Simulation summary

According to GGA-PBEsol, a single Cu adatom on the Cu_0.75W_0.25 surface alloy on Cu(100) (alloyed in the top layer only) (remark: the added element's arrangement is assumed) has a shortest adatom–Cu bond length at the saddle point of the hop with the lowest activation energy of 2.32 Å, a transition-state height above the clean surface's topmost atom, for the lowest-barrier hop of 1.87 Å, a QTAIM (Bader) charge at the saddle point of the lowest-barrier hop of -0.09 e and an abs(μ_spin) on the adatom (Hirshfeld, easiest-hop saddle) of 0.00 Bohr magnetons.